DFT results

We ran PBE0-D3(BJ) on the gas-phase reaction Ga(iPr-fmd)3 → Ga(iPr-fmd)2 + iPr-fmd (iPr-fmd: N,N'-diisopropylformamidinato) and found that its Ga-N distance to the leaving ligand in the reactant is 2.081 Å, its total Wiberg-Mayer bond order to the leaving ligand is 0.91, its Bader charge on the leaving ligand in the reactant is -0.61 e and its electronic dissociation energy to unrelaxed fragments is 402 kJ/mol. We ran PBE0-D3(BJ) on the gas-phase reaction Ga(NH2)(NMe2)2 → Ga(NH2)(NMe2) + NMe2 and found that its Ga-N distance to the leaving ligand in the reactant is 1.813 Å, its total Wiberg-Mayer bond order to the leaving ligand is 0.92, its relaxed force constant of the bond that breaks is 366 N/m, its Bader charge on the leaving ligand in the reactant is -0.56 e and its electronic dissociation energy to unrelaxed fragments is 314 kJ/mol. When the gas-phase reaction GaH3(py) → GaH3 + pyridine (py: pyridine) is calculated with PBE0-D3(BJ), the Ga-N distance to the leaving ligand in the reactant is 2.117 Å, the total Wiberg-Mayer bond order to the leaving ligand is 0.45, the relaxed force constant of the bond that breaks is 94 N/m, the Bader charge on the leaving ligand in the reactant is 0.10 e and the electronic dissociation energy to unrelaxed fragments is 120 kJ/mol. We ran PBE0-D3(BJ) on the gas-phase reaction GaBr3(NMe3) → GaBr3 + NMe3 and found that its Ga-N distance to the leaving ligand in the reactant is 2.073 Å, its total Wiberg-Mayer bond order to the leaving ligand is 0.45, its relaxed force constant of the bond that breaks is 123 N/m, its Bader charge on the leaving ligand in the reactant is 0.17 e and its electronic dissociation energy to unrelaxed fragments is 200 kJ/mol. When the gas-phase reaction GaEt3(py) → GaEt3 + pyridine (py: pyridine) is calculated with PBE0-D3(BJ), the Ga-N distance to the leaving ligand in the reactant is 2.154 Å, the total Wiberg-Mayer bond order to the leaving ligand is 0.41, the relaxed force constant of the bond that breaks is 74 N/m, the Bader charge on the leaving ligand in the reactant is 0.09 e and the electronic dissociation energy to unrelaxed fragments is 106 kJ/mol. When the gas-phase reaction Ga(acnac)3 → Ga(acnac)2 + acnac (acnac: 4-methylamino-3-penten-2-onato) is calculated with PBE0-D3(BJ), the Ga-N distance to the leaving ligand in the reactant is 2.049 Å, the Ga-O distance to the leaving ligand in the reactant is 1.994 Å, the total Wiberg-Mayer bond order to the leaving ligand is 0.89, the Bader charge on the leaving ligand in the reactant is -0.66 e and the electronic dissociation energy to unrelaxed fragments is 466 kJ/mol.